## a bilayer of MoSSe (Se-Mo-S from the bottom) on MoSe2 in AbA BcB stacking, sites lettered from the bottom, anions in capitals, strained to a common lattice
HSE06 on r²SCAN+rVV10 geometries results
remark: not checked against measurements
valence band maximum relative to the vacuum above (at Γ): -6.289 eV
share of the valence band maximum on layer 1 from the bottom: 20 %
share of the valence band maximum on layer 2 from the bottom: 80 %
conduction band minimum relative to the vacuum above (at K): -4.585 eV
share of the conduction band minimum on layer 1 from the bottom: 0.00 %
share of the conduction band minimum on layer 2 from the bottom: 100 %

## [Mg(H$_3$SiO$_4$)(H$_2$O)$_5$]+ in water, octahedral, singlet, ligand bound by 1 O, protonated at O ×3; ligand, in any protonation state: silicate
ωB97M-V/SMD//B3LYP-D4 with no outer waters results
Wiberg bond order from Mg to the ligand's O: 0.12
Wiberg bond order from Mg to water: 0.09

## interstitial H at the coincidence interface of tetragonal MoSi2(110) with Si-terminated 3C-SiC(111), one solute atom per 0.71 nm², matched at 4:9 surface cells, rotated by 0.1°, SiC strained by -2% and -2.3%
r2SCAN meta-GGA results
remark: not checked against measurements; an idealized interface, with no sites tried inside the SiC
free-surface segregation energy from an interstitial site in bulk MoSi2 (negative if bound) (solute on the MoSi2 fracture surface): -1.50 eV

## amorphous InGaZnO$_4$ with a low mass density of 4.75 g cm⁻³, O atom (bonded to 1 In and 2 Zn; 3.90 Å from the defect) at interstitial H (charge -1; as H on metal; nearest metals Zn at 1.6 Å, In at 2.5 Å, Zn at 2.7 Å, Zn at 3.0 Å and In at 3.1 Å)
r2SCAN meta-GGA results
remark: such values missed their lab check; a learned potential made the glass; usually not the lowest form at this charge; includes a lasting rearrangement of the glass
quadrupole coupling C_Q of ¹⁷O: 5.69 MHz
field-gradient asymmetry η: 0.32

## two-atom system of uncharged Cl and Ba in free space, lowest-energy state found, ratio of the interatomic potential to the unscreened nuclear repulsion
scalar-relativistic r²SCAN results
remark: not checked against measurements
screening function (1.2 Å apart): 0.00720
screening function (1.3 Å apart): 0.00531
screening function (1.4 Å apart): 0.00386
screening function (1.5 Å apart): 0.00276
screening function (1.6 Å apart): 0.00188
screening function (1.8 Å apart): 0.000673

## amorphous Ga-Zn oxide (Ga:Zn = 2:1), O atom (neighbours Ga at 1.87 Å (which has 4 O), Zn at 2.00 Å (4 O), Ga at 2.03 Å (5 O), Zn at 2.04 Å (6 O); 2.36 Å from the defect) at interstitial H (charge 0; as H on metal; nearest metals Zn at 1.7 Å, Ga at 1.9 Å, Ga at 2.6 Å, Zn at 2.8 Å and Ga at 3.4 Å)
LAK on r²SCAN geometries results
remark: a learned potential made the glass; the structure isn't a minimum in HSE06; this form is never the stable one in HSE06
net s spin on the atom (in its PAW sphere): 0.005 electrons
net p spin on the atom (in its PAW sphere): 0.101 electrons

## step HF* + O* → OH* + F* on the (211) facet of Rh
r²SCAN+rVV10//rev-vdW-DF2 results
remark: not checked against measurements; the slab's lower magnetic state isn't used
reaction energy (each species adsorbed separately): -0.94 eV

## (MeCp)Ir(COD)/O$_3$ thermal ALD of Ir on Ir(111) with an extra H$_2$ step at the end of every cycle, doses: 10 Pa for 2 s then 100 Pa for 10 s then 100 Pa for 10 s, with 5 s purges, cod: 1,5-cyclooctadiene
a mean-field microkinetic model on rev-vdW-DF2 (worse than guessing on published processes) results
remark: this model missed its lab check; the model has no sink for the precursor's carbon, so any that stays limits growth; rests on which adsorbates are assumed to crowd each other; the precursor may go on decomposing, so the real window may end far lower; the film may be impure
lowest temperature of the ALD window (scanned from 50 to 400 °C): 275 °C

## amorphous gallium-zinc oxide (1:5 Ga:Zn), Zn atom (bonded to 2 O and 1 H; to 3 O without the defect; 1.75 Å from the defect) at an O vacancy holding one H (charge -1; as H on metal; the missing O was bonded to 4 Zn; nearest metals Zn at 1.8 Å, Zn at 1.8 Å, Zn at 2.2 Å, Zn at 2.7 Å and Zn at 3.3 Å)
LAK on r²SCAN geometries results
remark: such values missed their lab check; a learned potential made the glass; metals trap two of the electrons, and in HSE06 such forms are almost never as stable as charge +1; the sign means little, as η is near 1
quadrupole coupling C_Q of ⁶⁷Zn: -44.1 MHz

## the gas-phase ion-pair formation e⁻ + SiMe2(OSiH3) → SiMe2⁺ + SiH3O⁻ + e⁻
PBE0-D3(BJ)//ωB97X-D3(BJ) results
remark: not checked against measurements
thermochemical threshold energy at 0 K: 9.08 eV

## Ce-substituted polar orthorhombic ZrO$_2$ (6.25% of cation sites) with plane-by-plane dopant filling of adjacent cation planes normal to the Pca2_1 c axis, Zr$_{30}$Ce$_2$O$_{64}$ cell at zero stress, most favorable ferroelectric switching path found without constraints in 32 formula units
HSE06 on r²SCAN+rVV10 geometries results
remark: not checked against measurements; its saddle is one of uniform reversal
switching barrier: 27.7 meV per formula unit

## the gas-phase dissociative electron attachment e⁻ + GeH2(GeH3) → GeH2 + GeH3⁻
B2GP-PLYP-D3(BJ)//ωB97X-D3(BJ) results
remark: not checked against measurements
thermochemical threshold energy at 0 K: 0.48 eV

## Si substituting for Mo at the (112)[1-10] symmetric tilt grain boundary in C11b MoSi2, substituting on the most compressed Mo site, one antisite atom per 0.82 nm²
r2SCAN meta-GGA results
remark: not checked against measurements; the antisite atom relaxes over 1 Å off that site
segregation energy from a substitutional site in bulk MoSi2 (negative if bound): -2.31 eV

## ScNiSi3 (space group Cmmm), r2SCAN structure, axes c < a < b
HSE06 hybrid DFT results
ballistic conductance per area (across the (001) plane): 0.467 ×10¹⁵ S/m²
ballistic conductance per area (across the (100) plane): 0.489 ×10¹⁵ S/m²
ballistic conductance per area (across the (010) plane): 0.221 ×10¹⁵ S/m²
ballistic conductance per area (across the (110) plane): 0.482 ×10¹⁵ S/m²
ballistic conductance per area (across the (101) plane): 0.445 ×10¹⁵ S/m²
ballistic conductance per area (across the (011) plane): 0.460 ×10¹⁵ S/m²

## monoclinic hafnium oxide (space group P2$_1$/c, no. 14), hafnium vacancy next to hydrogen in an interstitial position, energetically preferred configuration in each charge state
HSEsol results
remark: not checked against measurements
lowest principal value of the elastic dipole (positive if it expands the crystal) (charge -3, Fermi level at the valence band top): 1.4 eV
middle principal value of the elastic dipole (positive if it expands the crystal) (charge -3, Fermi level at the valence band top): 7.5 eV
highest principal value of the elastic dipole (positive if it expands the crystal) (charge -3, Fermi level at the valence band top): 18.5 eV

## two-atom system of uncharged Sc and Sr in free space, lowest electronic state identified
scalar-relativistic r²SCAN results
energy of the next electron configuration found above the lowest (1.3 Å apart): 0.38 eV
energy of the next electron configuration found above the lowest (1.4 Å apart): 0.65 eV
energy of the next electron configuration found above the lowest (1.5 Å apart): 0.43 eV
energy of the next electron configuration found above the lowest (1.6 Å apart): 0.81 eV
energy of the next electron configuration found above the lowest (1.8 Å apart): 0.40 eV
energy of the next electron configuration found above the lowest (2 Å apart): 0.09 eV